DFT results

hydroxylated hexagonal La2O3(0001), with 10.0 OH per nm², reaction OH* + H2O2 → OOH* + H2O (surface group's replacement), 1.20 nm² cell
functional: r2SCAN+rVV10
remark: the product isn't quite the equation's
product-state bond length of the newly formed La–O bond: 2.58 Å